C<sub>4</sub>H<sub>12</sub>Br<sub>4</sub>FeAs [F-43m, No. 216], +3% shear strain between [001] and [110]
functional: LDA
highest spin moment of any atom: 3.771 Bohr magnetons

AuCl<sub>3</sub> [P2<sub>1</sub>/c, No. 14], +0.5% biaxial strain in the (001) plane
functional: r²SCAN+D3(BJ)
electron effective mass m*: 2.00 mₑ

alpha-Zn<sub>3</sub>P<sub>2</sub>, -3% biaxial strain in the (001) plane
functional: HSE06
calculated E<sub>g</sub>: 1.01 eV
experimental value: unstrained Zn3P2 (P42/nmc): band gap = 1.5 eV

CrPt<sub>5</sub> [Pm, No. 6], +2.4% uniaxial strain along [010], other dimensions held
functional: PBEsol
calculated E<sub>g</sub>: 0.00 eV